First-principles data

According to r2SCAN on HSE06 geometries, a nearest-neighbor La_Hf–v_O pair in baddeleyite-type HfO2 (charge 0, spin 1/2, on the O site with 3 Hf at a mean 2.08 Å, about C1 symmetry, nucleus: O with 3 Hf at 2.08 to 2.13 Å and 1 La at 3.13 Å, 2.13 Å from the atom with the most spin) has an oxygen-17 quadrupole coupling constant (QCC) of -1.27 MHz and a net unpaired spin inside the atomic Voronoi polyhedron of 0.035 electrons. According to r2SCAN on HSE06 geometries, a nearest-neighbor C_Si–Cu_i pair in low quartz (SiO2) (charge +2, spin 1/2, about C1 symmetry, nucleus: O with 1 Si at 1.61 Å and 1 Cu at 1.80 Å, 1.8 Å from the atom with the most spin) (remark: the sign means little, as η is near 1) has an oxygen-17 quadrupole coupling constant (QCC) of -4.88 MHz.